| Formula | Space group | Theory | Result |
|---|---|---|---|
| Cs2RbAg2F7 | I4/mmm | DFT-r2SCAN | Ag 4d projected DOS at the Fermi level (states/eV per Ag atom) 0.71; F 2p projected DOS at the Fermi level (states/eV per F atom) 0.15 |
| FePt12Ga3 | P4/mmm | DFT-r2SCAN | Fe 3d projected DOS at the Fermi level (states/eV per Fe atom) 0.17; Pt 5d projected DOS at the Fermi level (states/eV per Pt atom) 0.74; Ga 4s projected DOS at the Fermi level (states/eV per Ga atom) 0.047; Ga 4p projected DOS at the Fermi level (states/eV per Ga atom) 0.085 |
| PaPu2Zn6 | R-3m | DFT-r2SCAN | Pa 6d projected DOS at the Fermi level (states/eV per Pa atom) 0.41; Pa 5f projected DOS at the Fermi level (states/eV per Pa atom) 0.65; Pu 6d projected DOS at the Fermi level (states/eV per Pu atom) 0.30; Pu 5f projected DOS at the Fermi level (states/eV per Pu atom) 0.63; Zn 3d projected DOS at the Fermi level (states/eV per Zn atom) 0.007 |
| ordered CuTe0.25Se0.25S0.5 | I-4 | DFT-r2SCAN | Cu 3d projected DOS at the Fermi level (states/eV per Cu atom) 0.48; Te 5s projected DOS at the Fermi level (states/eV per Te atom) 0.015; Te 5p projected DOS at the Fermi level (states/eV per Te atom) 1.33; Se 4p projected DOS at the Fermi level (states/eV per Se atom) 0.85; S 3p projected DOS at the Fermi level (states/eV per S atom) 0.66 |
| LiPb2OsO6 | I4/m | DFT-r2SCAN | Pb 6s projected DOS at the Fermi level (states/eV per Pb atom) 0.024; Pb 6p projected DOS at the Fermi level (states/eV per Pb atom) 0.11; Os 5d projected DOS at the Fermi level (states/eV per Os atom) 0.97; O 2p projected DOS at the Fermi level (states/eV per O atom) 0.14 |
| Zr2In | C2/m | DFT-r2SCAN | Zr 4d projected DOS at the Fermi level (states/eV per Zr atom) 0.60; In 5s projected DOS at the Fermi level (states/eV per In atom) 0.020; In 5p projected DOS at the Fermi level (states/eV per In atom) 0.24 |
| PaSc2Fe2 | Immm | DFT-r2SCAN | Pa 6d projected DOS at the Fermi level (states/eV per Pa atom) 0.40; Pa 5f projected DOS at the Fermi level (states/eV per Pa atom) 0.33; Sc 3d projected DOS at the Fermi level (states/eV per Sc atom) 0.46; Fe 3d projected DOS at the Fermi level (states/eV per Fe atom) 0.46 |
| Zr3Se4 | P6_3/m | r2SCAN+rVV10 | Zr 4d projected DOS at the Fermi level (states/eV per Zr atom) 0.44; Se 4p projected DOS at the Fermi level (states/eV per Se atom) 0.042 |
| Mg2AgAu5 | Pbam | DFT-r2SCAN | Ag 4d projected DOS at the Fermi level (states/eV per Ag atom) 0.052; Au 5d projected DOS at the Fermi level (states/eV per Au atom) 0.078 |
| LaPt2In2 | P2_1/m | DFT-r2SCAN | La 5d projected DOS at the Fermi level (states/eV per La atom) 0.46; La 4f projected DOS at the Fermi level (states/eV per La atom) 0.066; Pt 5d projected DOS at the Fermi level (states/eV per Pt atom) 0.20; In 5s projected DOS at the Fermi level (states/eV per In atom) 0.042; In 5p projected DOS at the Fermi level (states/eV per In atom) 0.35 |
| HfTaSe4 | P2/m | r2SCAN+rVV10 | Hf 5d projected DOS at the Fermi level (states/eV per Hf atom) 0.40; Ta 5d projected DOS at the Fermi level (states/eV per Ta atom) 1.03; Se 4p projected DOS at the Fermi level (states/eV per Se atom) 0.12 |
| CuAuGa | P42/mmc | DFT-r2SCAN | Cu 3d projected DOS at the Fermi level (states/eV per Cu atom) 0.10; Au 5d projected DOS at the Fermi level (states/eV per Au atom) 0.079; Ga 4s projected DOS at the Fermi level (states/eV per Ga atom) 0.088; Ga 4p projected DOS at the Fermi level (states/eV per Ga atom) 0.40 |